First-principles data

Compound & Space group & Theory & Remark & Energy of mixing from P and As in the Cmce structure [meV/atom] \\
\hline
As1 P1 & Cmc21 & PBE+D3(BJ) & doubtful & 47.29 \\
As3 P1 & Cm & PET-OMAD-S (machine-learned potential) & doubtful: it includes the strain energy of another functional's geometry & 26.16 \\